Calculated properties

According to RPBE on rescaled r2SCAN geometries, an unsupported (100) film with a thickness of 0.19 nm, made of Mo<sub>3</sub>Al (Pm-3n) (1 atomic layer, both faces Al/Mo-terminated) (remark: this method missed its lab check on elements' work functions) has a work function of 3.93 eV.
At the r2SCAN-D4//ωB97X-D3(BJ) level, the gas-phase dissociative electron attachment e⁻ + Al(vinyl)Cl2 → AlCl2⁻ + C2H3 (remark: not checked against measurements) shows a thermochemical threshold energy at 0 K of 1.54 eV.